First-principles data

According to DFT (r2SCAN), the (101̄0) surface plane of Y₃ZnIn₂ in P3̄m1, no. 164 has a surface energy of 1.1 J m-2.

At the r²SCAN+rVV10 level, the (0 0 1) surface plane of SiTe in Cmcm, no. 63 shows a surface energy of 0.1 J m-2.

At the DFT (r2SCAN) level, the (11-1) surface of Sc5O6 in C2/m shows a surface energy of 1.3 J m-2.

According to DFT (r2SCAN), the (3 3 2) surface plane of Co₂B in I4/mcm, no. 140 has a surface energy of 2.8 J m-2.

According to DFT (r2SCAN), the (1 0 0) surface plane of aluminate sodalite Ca₄Al₆O₁₂Te has a surface energy of 1.7 J m-2.

At the r²SCAN+rVV10 level, the (3 1 1) surface plane of LaMgNi₄ in F4̄3m, no. 216 (without spin polarization) shows a surface energy of 1.7 J m-2.